Simulation summary

Y2Sc3N5 [C2/m, No. 12]
functional: DFT-PBEsol
shortest distance from Y to its first shell of neighbours: 2.316 Å
longest distance from Y to its first shell of neighbours: 2.392 Å